1. calcite-type GaBO3 (R-3c): r2SCAN, of the electrons alone refractive index 1.859, birefringence 0.092
2. orthorhombic Na2AuP (No. 63): r2SCAN, of the electrons alone, at long wavelengths refractive index 3.229, birefringence 1.443
3. triclinic Na4WO5 (No. 2): r2SCAN, of the electrons alone, at long wavelengths refractive index 1.784, birefringence 0.089
4. NaAgAs2S4 (P1): r2SCAN, of the electrons alone, at long wavelengths refractive index 2.846, birefringence 0.918
5. orthorhombic KLiHfTe3 (No. 63): r2SCAN, of the electrons alone refractive index 2.984, birefringence 1.090
6. monoclinic K2CaZrO4 (No. 12): r2SCAN, of the electrons alone, at long wavelengths refractive index 1.847, birefringence 0.149
7. tetragonal ThNCl (No. 129): r2SCAN, of the electrons alone, at long wavelengths refractive index 2.335, birefringence 0.187
8. NaLiO2 (P63/mmc): r2SCAN, of the electrons alone, at long wavelengths refractive index 1.589, birefringence 0.149